Simulation summary

[r2SCAN meta-GGA] Au5Cu2 (C2/c), (001) surface, 3.6 Å film: average nearest-neighbor distance ⟨d_NN⟩ = 2.592 angstrom, film thickness (nucleus to nucleus) = 2.845 angstrom, shortest interatomic distance d_min = 2.504 angstrom
[HSE06 hybrid DFT] orthorhombic ordered Cd₀.₈Hg₀.₂S₀.₂Se₀.₈ (Imm2, #44), (100) slab, 8.6 Å thick film: average nearest-neighbor distance ⟨d_NN⟩ = 2.575 angstrom, film thickness (nucleus to nucleus) = 7.089 angstrom, shortest interatomic distance d_min = 2.490 angstrom
[DFT (PBEsol)] monoclinic Ni₄Pd (C2/m, #12), (001) slab, 10.6 Å thick film: average nearest-neighbor distance ⟨d_NN⟩ = 2.428 angstrom, film thickness (nucleus to nucleus) = 9.457 angstrom, shortest interatomic distance d_min = 2.408 angstrom
[r2SCAN meta-GGA] cubic HgTl (Pm3̄m, #221), (110) slab, 5.3 Å thick film: average nearest-neighbor distance ⟨d_NN⟩ = 3.317 angstrom, film thickness (nucleus to nucleus) = 2.869 angstrom, shortest interatomic distance d_min = 3.317 angstrom
[HSE06 hybrid DFT] rhombohedral Cd₂In₂O₅ (R3m, #160), (112̄0) slab, 7.1 Å thick film: average nearest-neighbor distance ⟨d_NN⟩ = 2.099 angstrom, film thickness (nucleus to nucleus) = 5.808 angstrom, shortest interatomic distance d_min = 2.032 angstrom
[r2SCAN meta-GGA] ZrCu2Si2 (I4/mmm), (100) surface, 11.2 Å film: average nearest-neighbor distance ⟨d_NN⟩ = 2.408 angstrom, film thickness (nucleus to nucleus) = 9.689 angstrom, shortest interatomic distance d_min = 2.282 angstrom
[HSE06 hybrid DFT] cubic AlF₆Fr₂Tl (Fm3̄m, #225), (110) slab, 12.9 Å thick film: average nearest-neighbor distance ⟨d_NN⟩ = 2.140 angstrom, film thickness (nucleus to nucleus) = 11.67 angstrom, shortest interatomic distance d_min = 1.772 angstrom
[HSE06 hybrid DFT] monoclinic HfO₄Sn (P2/c, #13), (010) slab, 11.5 Å thick film: average nearest-neighbor distance ⟨d_NN⟩ = 2.005 angstrom, film thickness (nucleus to nucleus) = 10.19 angstrom, shortest interatomic distance d_min = 1.961 angstrom
[r2SCAN meta-GGA] rhombohedral AgBaZn₂ (R3̄m, #166), (112̄0) slab, 6.7 Å thick film: average nearest-neighbor distance ⟨d_NN⟩ = 2.798 angstrom, film thickness (nucleus to nucleus) = 5.006 angstrom, shortest interatomic distance d_min = 2.602 angstrom
[DFT (PBEsol)] GeOSc, (100) film, ~7 Å thick, indexed on the ordered crystal's axes, outermost Sc replaced by La: average nearest-neighbor distance ⟨d_NN⟩ = 2.228 angstrom, separation of the outermost nuclei along the surface normal = 6.135 angstrom, distance from a substituted site to the nearest host atom in the film = 2.214 angstrom
[r2SCAN meta-GGA] tetragonal Cr₈N (P4₂/mnm, #136), (100) slab, 4.1 Å thick film: average nearest-neighbor distance ⟨d_NN⟩ = 2.092 angstrom, film thickness (nucleus to nucleus) = 2.601 angstrom, shortest interatomic distance d_min = 1.885 angstrom
[DFT (PBEsol)] YNiSiN, (100) film, about 7 Å thick (on the ordered crystal's own axes), with Co for the outermost Ni: average nearest-neighbor distance ⟨d_NN⟩ = 2.008 angstrom, separation of the outermost nuclei along the surface normal = 5.800 angstrom, distance from a substituted site to the nearest host atom in the film = 2.218 angstrom
[DFT (PBEsol)] tetragonal Fe₃MnNi (I4mm, #107), (110) slab, 7.9 Å thick film: average nearest-neighbor distance ⟨d_NN⟩ = 2.375 angstrom, film thickness (nucleus to nucleus) = 6.020 angstrom, shortest interatomic distance d_min = 2.343 angstrom
[r2SCAN meta-GGA] HfNi2Si2 (P4/nmm), (100) surface, 3.7 Å film: average nearest-neighbor distance ⟨d_NN⟩ = 2.339 angstrom, film thickness (nucleus to nucleus) = 2.269 angstrom, shortest interatomic distance d_min = 2.236 angstrom
[DFT (PBEsol)] CdInPSe, (11-20) film, ~8 Å thick, indexed on the ordered crystal's axes, outermost P replaced by As: average nearest-neighbor distance ⟨d_NN⟩ = 2.554 angstrom, separation of the outermost nuclei along the surface normal = 7.030 angstrom, distance from a substituted site to the nearest host atom in the film = 2.572 angstrom
[r2SCAN meta-GGA] monoclinic Ir₈Ni₂V (C2/m, #12), (100) slab, 19.5 Å thick film: average nearest-neighbor distance ⟨d_NN⟩ = 2.593 angstrom, film thickness (nucleus to nucleus) = 18.55 angstrom, shortest interatomic distance d_min = 2.504 angstrom
[r2SCAN meta-GGA] rhombohedral Hf₂Te₃ (R3̄, #148), (112̄0) slab, 10.3 Å thick film: average nearest-neighbor distance ⟨d_NN⟩ = 2.817 angstrom, film thickness (nucleus to nucleus) = 10.23 angstrom, shortest interatomic distance d_min = 2.733 angstrom
[r2SCAN meta-GGA] orthorhombic dihafnium nitride (Pnnm, #58), (001) slab, 9.6 Å thick film: average nearest-neighbor distance ⟨d_NN⟩ = 2.172 angstrom, film thickness (nucleus to nucleus) = 7.879 angstrom, shortest interatomic distance d_min = 2.066 angstrom
[r2SCAN meta-GGA] tetragonal As₂CaLa₂ (P4/mbm, #127), (100) slab, 4.0 Å thick film: average nearest-neighbor distance ⟨d_NN⟩ = 2.859 angstrom, film thickness (nucleus to nucleus) = 2.599 angstrom, shortest interatomic distance d_min = 2.804 angstrom
[DFT (PBEsol)] hexagonal ordered MnCoSi₀.₅Ge₀.₅ (P6̄m2, #187), (112̄0) slab, 6.0 Å thick film: average nearest-neighbor distance ⟨d_NN⟩ = 2.372 angstrom, film thickness (nucleus to nucleus) = 4.462 angstrom, shortest interatomic distance d_min = 2.288 angstrom
[DFT (PBEsol)] orthorhombic AsFe₂NSr (Cmcm, #63), (100) slab, 7.7 Å thick film: average nearest-neighbor distance ⟨d_NN⟩ = 2.033 angstrom, film thickness (nucleus to nucleus) = 6.046 angstrom, shortest interatomic distance d_min = 1.695 angstrom
[DFT (PBEsol)] tetragonal Fe₅ScTa₄ (P4/mmm, #123), (110) slab, 6.4 Å thick film: average nearest-neighbor distance ⟨d_NN⟩ = 2.511 angstrom, film thickness (nucleus to nucleus) = 4.723 angstrom, shortest interatomic distance d_min = 2.396 angstrom
[r2SCAN meta-GGA] trigonal SeSn₃Te₂ (P3̄m1, #164), (112̄0) slab, 4.4 Å thick film: average nearest-neighbor distance ⟨d_NN⟩ = 2.850 angstrom, film thickness (nucleus to nucleus) = 2.164 angstrom, shortest interatomic distance d_min = 2.751 angstrom
[r2SCAN meta-GGA] tetragonal SSiY₂ (I4₁/amd, #141), (001) slab, 11.3 Å thick film: average nearest-neighbor distance ⟨d_NN⟩ = 2.812 angstrom, film thickness (nucleus to nucleus) = 8.787 angstrom, shortest interatomic distance d_min = 2.743 angstrom
[HSE06 hybrid DFT] tetragonal Cl₅Cs₂NbSe (I4mm, #107), (100) slab, 14.6 Å thick film: average nearest-neighbor distance ⟨d_NN⟩ = 2.672 angstrom, film thickness (nucleus to nucleus) = 14.53 angstrom, shortest interatomic distance d_min = 2.313 angstrom
[r2SCAN meta-GGA] BaMg2Au (Cmcm), (001) surface, 4.2 Å film: average nearest-neighbor distance ⟨d_NN⟩ = 2.911 angstrom, film thickness (nucleus to nucleus) = 2.979 angstrom, shortest interatomic distance d_min = 2.778 angstrom
[r2SCAN meta-GGA] trigonal InLa₂Pd₆ (P3̄m1, #164), (101̄1) slab, 7.7 Å thick film: average nearest-neighbor distance ⟨d_NN⟩ = 2.742 angstrom, film thickness (nucleus to nucleus) = 6.587 angstrom, shortest interatomic distance d_min = 2.653 angstrom
[DFT (PBEsol)] monoclinic Au₂Ni (C2/m, #12), (001) slab, 6.7 Å thick film: average nearest-neighbor distance ⟨d_NN⟩ = 2.550 angstrom, film thickness (nucleus to nucleus) = 5.228 angstrom, shortest interatomic distance d_min = 2.437 angstrom
[r2SCAN meta-GGA] orthorhombic AgAl₂SiSr (Imm2, #44), (010) slab, 10.9 Å thick film: average nearest-neighbor distance ⟨d_NN⟩ = 2.700 angstrom, film thickness (nucleus to nucleus) = 9.283 angstrom, shortest interatomic distance d_min = 2.497 angstrom
[r2SCAN meta-GGA] rhombohedral Hf₃N₄Nb (R3̄m, #166), (112̄0) slab, 4.7 Å thick film: average nearest-neighbor distance ⟨d_NN⟩ = 2.173 angstrom, film thickness (nucleus to nucleus) = 3.171 angstrom, shortest interatomic distance d_min = 2.132 angstrom
[r2SCAN meta-GGA] orthorhombic Ag₂Cu₃Pt (Pmmm, #47), (110) slab, 8.8 Å thick film: average nearest-neighbor distance ⟨d_NN⟩ = 2.570 angstrom, film thickness (nucleus to nucleus) = 6.981 angstrom, shortest interatomic distance d_min = 2.482 angstrom
[r2SCAN meta-GGA] cubic AuBiCa (F4̄3m, #216), (110) slab, 19.4 Å thick film: average nearest-neighbor distance ⟨d_NN⟩ = 2.941 angstrom, film thickness (nucleus to nucleus) = 17.46 angstrom, shortest interatomic distance d_min = 2.804 angstrom